Crystal  System  Method  Remark  Isotropic ⁷³Ge hyperfine coupling a [MHz]  Axial ⁷³Ge hyperfine coupling b (A∥ = a + 2b) [MHz]
diamond-cubic germanium  (V$_{\mathrm{Ge}}$ + C$_{\mathrm{Ge}}$) complex, at the measured lattice, charge -2, spin 1, about Cs symmetry, nucleus: Ge with 4 Ge at 2.46 to 2.49 Å, 7.11 Å from the atom with the most spin, mean of 2 alike  DD-PBE0 on HSE06 geometries  the isotropic part lacks core polarization  -4.11  -1.04